DFT results

Calculations on SiF$_4$ on the Ru/Si-terminated CsCl-type RuSi(110) surface with optB88-vdW//rev-vdW-DF2 (remark: the same calculation in rev-vdW-DF2 missed its lab check on binding energies) yield a harmonic Gibbs free energy of adsorption at 10 Pa and 200 °C of 0.79 eV, a harmonic Gibbs free energy of adsorption at 10 Pa and 300 °C of 1.00 eV and a harmonic Gibbs free energy of adsorption at 10 Pa and 400 °C of 1.21 eV.
With DFT (r2SCAN), we obtain for an O atom (bonded to 2 In and 1 Zn; to 2 In and 2 Zn without the defect; 3.53 Å from the defect) at interstitial H (charge -1; as H on metal; nearest metals Zn at 1.6 Å, In at 2.3 Å, In at 2.5 Å, Zn at 2.8 Å and In at 3.1 Å) in amorphous In-Zn oxide (In:Zn = 1:2) (remark: not checked against measurements; a learned potential made the glass; the structure isn't a minimum in HSE06; usually not the lowest form at this charge; includes a lasting rearrangement of the glass; without the cell's charged background, about 0.2 eV higher per unit of positive charge; with the core hole its sign may differ) an initial-state O 1s binding energy relative to the average for oxygen in the defect-free film of -0.18 eV and a defect-induced initial-state shift in the O 1s binding energy of the same atom of -0.20 eV.
With transition-state theory on PBE0-D3(BJ), we obtain for the gas-phase reaction Sn(iPr)(NMe2)3 + H2O → Sn(iPr)(NMe2)2(OH) + HNMe2 (remark: not checked against measurements; the reactants first form a complex; the barrier from the reactants' complex may be much higher) a decadic logarithm of the rate per molecule (s⁻¹) at T = 200 °C with 100 Pa of the co-reactant of 2.3, a decadic logarithm of the rate per molecule (s⁻¹) at T = 300 °C with 100 Pa of the co-reactant of 2.3 and a decadic logarithm of the rate per molecule (s⁻¹) at T = 400 °C with 100 Pa of the co-reactant of 2.4.
Calculations on an In atom (neighbours O at 2.16, 2.18, 2.23 and 2.24 Å; H at 1.85 Å; nearest metal Ga at 3.16 Å; 1.85 Å from the defect) at interstitial H (charge -1; as H on metal; nearest metals In at 1.8 Å, In at 1.9 Å, Ga at 3.1 Å, Ga at 3.2 Å and Zn at 3.4 Å) in InGaZnO$_4$ (amorphous) with LAK ΔSCF on r2SCAN geometries (remark: not checked against measurements; a learned potential made the glass; usually not the lowest form at this charge; includes a lasting rearrangement of the glass; without the cell's charged background, about 0.2 eV higher per unit of positive charge) yield a XPS chemical shift ΔE$_b$ of the In 3d level relative to its mean in the defect-free film of 0.12 eV.
With scalar-relativistic PBE0, we obtain for the isolated neutral Rh–Os diatomic system (lowest electronic state found, relative to the separate atoms) (remark: not checked against measurements; lacks spin-orbit coupling, which matters here) a pair interaction energy at an interatomic distance of 1.8 Å of 0.640 eV, a pair interaction energy at an interatomic distance of 2 Å of -2.166 eV and a pair interaction energy at an interatomic distance of 2.2 Å of -2.872 eV.
With DD-r2SCAN, we obtain for Al$_{\mathrm{Sc}}$ in cubic Sc$_2$O$_3$ in No. 206 (in its lowest form at each charge) (remark: not checked against measurements) a (-/0) CTL above the VBM of 6.20 eV, a pressure dependence of the (0/-1) level above E$_V$, d(E$_T$ − E$_V$)/dP of 18 meV/GPa and a pressure derivative of the (0/-1) level depth below the conduction-band minimum of -10 meV/GPa.
Calculations on the reaction C3H7Cl2OSi* + H* → C3H8Cl2OSi at a full inhibitor layer of trichloro(propyl)silane (bound by Si(nPr)Cl3 + H* → SiC3H7Cl2* + HCl; 2.7 per nm²) on amorphous Al$_2$O$_3$ film surface with an areal OH density of 7.2/nm² (1.11 nm² cell) with transition-state theory on r2SCAN+rVV10 (remark: this method missed its lab check on layers' densities and losses; one patch of a glass that a learned potential made; the loss may only thin the layer; the slab has a lower form) yield a log10(r$_{net}$ / s⁻¹) per site at 150 °C, competing reactions neglected of -1.3, a log10(r$_{net}$ / s⁻¹) per site at 250 °C, competing reactions neglected of 2.5, a log10(r$_{net}$ / s⁻¹) per site at 350 °C, competing reactions neglected of 5.0 and a log10(r$_{net}$ / s⁻¹) per site at 450 °C, competing reactions neglected of 6.8.
Calculations on the reaction Zn(PMe3)* + 2 Cl* → Zn vacancy + ZnCl2(PMe3)(g) at a top Zn atom (originally bonded to 4 Cl) on δ-ZnCl2(100) (1.82 nm² cell) with HSE06-D3(BJ)//r2SCAN+rVV10 (remark: not checked against measurements) yield an E$_{des}$ of the etch product of 2.63 eV.
With HSE06-D3(BJ)//r2SCAN+rVV10, we obtain for an inhibitor layer of HCOOH (bound by HCOOH + NH2* → CHO2* + NH3) on a-Si$_3$N$_4$ surface bearing 4.3 NH$_2$ groups and 4.3 NH groups per nm² (1.16 nm² cell) (remark: r2SCAN+rVV10 missed its lab check on layers' densities and losses; one patch of a glass that a learned potential made; the slab has a lower form) a θ$_{sat}$, until sites run out or further molecules gain over 0.6 eV less than the first of 4.3 molecules per nm².
With PBE0-D3(BJ)//ωB97X-D3(BJ), we obtain for the gas-phase ion-pair formation e⁻ + B(OiPr)3 → B(OiPr)2⁺ + OiPr⁻ + e⁻ (remark: not checked against measurements) a thermochemical threshold at 0 K of 9.52 eV.
With PBEsol ΔSCF on r2SCAN geometries, we obtain for a nearest-neighbor H$_{\mathrm{i}}$–S$_{\mathrm{O}}$ pair in monoclinic Ga$_2$O$_3$ (charge +1, on the O site with 3 Ga at 1.84 to 1.94 Å, atom: S with 3 Ga at 2.19 to 2.30 Å and 1 O at 2.83 Å, part of the defect) (remark: such values missed their lab check, which had only other elements) a ΔE$_B$(S 2p) relative to S_O (q = 0) of 0.42 eV.
Calculations on gaseous CuCp (name: (cyclopentadienyl)copper) with r2SCAN-D4//ωB97X-D3(BJ) (remark: not checked against measurements; a structure keeps a stray imaginary mode) yield an AEA of 1.06 eV and a vertical photodetachment energy of the anion of 1.47 eV.